Simulation summary

Formula	Symmetry	Theory	Bulk modulus [GPa]
YbCd	Pm-3m	r2SCAN	44
Sc₅Se₃	Pnma, no. 62	r2SCAN	78